{"compound": "LaYPdGa", "space_group": "Amm2", "method": "r2SCAN", "partial DOS of La 5d states at E_F per eV and La atom": 0.84, "partial DOS of La 4f states at E_F per eV and La atom": 0.087, "partial DOS of Y 4d states at E_F per eV and Y atom": 0.74, "partial DOS of Pd 4d states at E_F per eV and Pd atom": 0.17, "partial DOS of Ga 4s states at E_F per eV and Ga atom": 0.011, "partial DOS of Ga 4p states at E_F per eV and Ga atom": 0.56}
{"compound": "CaLa2Zn4Si4", "space_group": "Immm", "method": "r2SCAN", "mean imaginary dielectric constant ε₂ due to interband transitions at wavelengths of 800 to 2500 nm": 21}
{"compound": "La2Ag5Al5", "space_group": "Pmmm", "method": "r2SCAN", "shear elastic modulus [GPa]": 51.3, "Young modulus [GPa]": 130, "Poisson ratio": 0.26, "calculated density [g/cm3]": 6.59, "hydrostatic bulk modulus [GPa]": 91.2, "A^U": 0.05}
{"compound": "CaFeNb2N4", "space_group": "Cmcm", "method": "r2SCAN", "resistivity × MFP, worst axis [×10⁻¹⁶ Ω m²]": 139}
{"compound": "Y3Rh4Ge4", "space_group": "Immm", "method": "r2SCAN", "imaginary dielectric function ε_2 (interband only) at 3 eV": 14, "imaginary dielectric function ε_2 (interband only) at 5 eV": 6.7}
{"compound": "PdCu2Au3In3", "space_group": "P-62m", "method": "r2SCAN", "resistivity × MFP, worst axis [×10⁻¹⁶ Ω m²]": 12.6}
{"compound": "Na2PbNpF8", "space_group": "Pmmm", "method": "r2SCAN+U", "Np–F nearest-neighbor distance [Å]": 2.21, "Na–F nearest-neighbor distance [Å]": 2.30, "Pb–F nearest-neighbor distance [Å]": 2.45}
{"compound": "CaCu9Sn4", "space_group": "I4/mcm", "method": "r2SCAN", "ω_p [eV]": 3.06, "root mean square (RMS) electron velocity on the Fermi surface [×10⁵ m/s]": 5.52, "product of electrical resistivity ρ and carrier mean free path λ [×10⁻¹⁶ Ω m²]": 31.0, "plasma frequency along the direction where it is lowest [eV]": 2.85, "largest principal plasma frequency [eV]": 3.16, "ρ × λ (best axis) [×10⁻¹⁶ Ω m²]": 29.0}
{"compound": "Sr2ZnH6", "space_group": "P-3m1", "method": "r2SCAN", "average Bader volume of Sr [Å3]": 17.8, "average Bader volume of Zn [Å3]": 11.9, "average Bader volume of H [Å3]": 9.2}
{"compound": "W2B", "space_group": "I4/mcm", "method": "r2SCAN", "remark": "metallic, and in good metals electrons carry most of the heat", "K/G": 2.07, "longitudinal speed of sound [km/s]": 5.79, "transverse sound velocity [km/s]": 3.14, "average sound velocity [km/s]": 3.50, "T_D [K]": 452, "lower limit of lattice thermal conductivity [W/(m K)]": 1.3, "lab value": "Debye temperature 373 K (calorimetric, low-temperature specific heat)"}
{"compound": "TaFe4Cu", "space_group": "F-43m", "method": "r2SCAN", "average Bader volume of Ta [Å3]": 14.6, "average Bader volume of Fe [Å3]": 11.9, "average Bader volume of Cu [Å3]": 12.8}
{"compound": "SrCu6Si2", "space_group": "P4/mmm", "method": "r2SCAN", "resistivity × MFP, worst axis [×10⁻¹⁶ Ω m²]": 17.2}
{"compound": "MgPd6Ag2", "space_group": "P4_2/mnm", "method": "r2SCAN", "partial DOS of Pd 4d states at E_F per eV and Pd atom": 0.82, "partial DOS of Ag 4d states at E_F per eV and Ag atom": 0.10}
{"compound": "La4Ni2Zn3", "space_group": "P2/m", "method": "r2SCAN", "remark": "metallic, and in good metals electrons carry most of the heat", "K/G": 2.35, "longitudinal speed of sound [km/s]": 3.41, "transverse sound velocity [km/s]": 1.78, "average sound velocity [km/s]": 1.99, "T_D [K]": 207, "lower limit of lattice thermal conductivity [W/(m K)]": 0.47}
{"compound": "V4SiC2S", "space_group": "P-6m2", "method": "r2SCAN", "unscreened intraband plasma energy [eV]": 3.85, "minimum unscreened plasma energy over polarizations [eV]": 3.51, "lowest bulk plasmon energy [eV]": 22.73, "plasmonic FOM (−Re ε/Im ε) at 633 nm": 0.22, "solar absorptance of an opaque sample [%]": 41, "luminous transmittance of a 10 nm thick film [%]": 28}
{"compound": "LiCa2CeTe4", "space_group": "P2/m", "method": "r2SCAN+rVV10", "atomic volume [Å3/atom]": 31.6}
{"compound": "Np6PuO12", "space_group": "P-1", "method": "r2SCAN+U", "magnetic moment per atom [μB per atom]": 1.37}
{"compound": "RhAl4Ge", "space_group": "I41/amd", "method": "r2SCAN", "Rh–Al nearest-neighbor distance [Å]": 2.50, "Al–Ge nearest-neighbor distance [Å]": 2.65}
{"compound": "YbZr2F11", "space_group": "Ibam", "method": "r2SCAN", "Zr–F nearest-neighbor distance [Å]": 2.04, "Yb–F nearest-neighbor distance [Å]": 2.24}
{"compound": "Ca2NiC4", "space_group": "Ibam", "method": "HSE06", "calculated E_g [eV]": 0.64}
{"compound": "Rb2Mn2InCl7", "space_group": "I4/mmm", "method": "r2SCAN+U+rVV10", "hole effective mass in the ab plane [m0]": 1.6, "hole effective mass along [001] [m0]": 17}
{"compound": "RbBaCoH6", "space_group": "F-43m", "method": "r2SCAN", "Co–H nearest-neighbor distance [Å]": 1.55, "Ba–H nearest-neighbor distance [Å]": 2.85, "Rb–H nearest-neighbor distance [Å]": 2.85}
{"compound": "CaTi5O11", "space_group": "Pnma", "method": "r2SCAN", "mean Bader effective charge Q_B of Ca [e]": 1.64, "mean Bader effective charge Q_B of Ti [e]": 2.35, "mean Bader effective charge Q_B of O [e]": -1.22}
{"compound": "Li2CeLuF8", "space_group": "I-4", "method": "r2SCAN+U", "Li–F nearest-neighbor distance [Å]": 1.89, "Lu–F nearest-neighbor distance [Å]": 2.21, "Ce–F nearest-neighbor distance [Å]": 2.36}